According to GGA-PBE, CdZn4O5 [R3m] has a volume of 13.3 Å³ per atom.

At the GGA-PBE level, HfZrO4 [P-4m2, no. 115] shows a volume of 11.4 Å³ per atom.